First-principles data

1. Gd4 O19 Ru6 in No. 197: DFT (r2SCAN) formation energy -2.01 eV/atom